DFT results

At the r2SCAN level, LiPdCuAu [P4/nmm] shows a calculated E_gap of 0.00 eV.